DFT results

At the HSE06 on r2SCAN+rVV10 geometries level, polar o-phase Hf0.5Zr0.5O2 (Pca2_1) doped with La on 6.25% of cation sites, with 1.56% of the O sites vacant for charge compensation and a further 1.56% vacant uncompensated (unstressed, a single quasi-random Hf15Zr15La2O62 supercell, uniform P reversal in which polar and spacer layers trade places) shows a calculated bandgap energy (at the transition state) of 1.68 eV.